DFT results

r²SCAN gives the H-Ta pair (H_i–Ta_W) in 2H-WSe2 (2H polytype, experimental lattice constants, charge state 0) a Bader charge of Se (mean over 4 atoms 2.4 Å from the defect's centre) of -0.58 e, a Bader charge of W (mean over 2 atoms 2.5 Å from the defect's centre) of 1.17 e, a Bader charge of Se (mean over 2 atoms 3.3 Å from the defect's centre) of -0.51 e, a Bader charge of Se (mean over 2 atoms 3.4 Å from the defect's centre) of -0.61 e, a Bader charge of W (mean over 2 atoms 3.4 Å from the defect's centre) of 1.06 e and a Bader charge of W (mean over 2 atoms 4.2 Å from the defect's centre) of 1.05 e.